Calculated properties

SrRu2GeP [I4mm], Ca_Sr defect, 20% Ca
functional: DFT (LDA)
electronic DOS in a window of about ±0.4 eV centered on the Fermi energy: 0.459 states/eV per atom

Nb6AgHg3 [Amm2]
functional: HISS
electronic DOS in a window of about ±0.4 eV centered on the Fermi energy: 0.373 states/eV per atom
energy of mixing ΔE_mix (reference states: Nb3Ag2 and Nb3Hg2, both in space group I4/mmm): -23.46 meV atom⁻¹

Y2BiO2 [I4/mmm], In_Bi defect, 20% In
functional: HISS
electronic DOS in a window of about ±0.4 eV centered on the Fermi energy: 0.126 states/eV per atom

Ta3Pt [Pm-3n], Al_Pt defect, 1 in 8
functional: DFT-r2SCAN
electronic DOS in a window of about ±0.4 eV centered on the Fermi energy: 0.794 states/eV per atom

ZrPd2In, (110) thin film, about 9 Å thick, with Sn for the outermost In
functional: DFT-PBEsol
electronic DOS in a window of about ±0.2 eV centered on the Fermi energy: 0.759 states/eV per atom

Hg4SeTe3 [Pmn21], V_Te× defect (site 2 of 2), 32-atom cell
functional: DFT-PBEsol
mean outward displacement of first-shell atoms from the defect site: -0.197 angstrom
largest displacement of a host atom: 2.528 angstrom

TiMo2Al [F-43m]
functional: WC
remark: doubtful: it includes the strain energy of another functional's geometry
formation enthalpy: -0.2 eV/atom

ScBiO3(010) surface [P21/c], 11.1 Å film
functional: DFT-PBEsol
specific surface energy: 0.9 J/m^2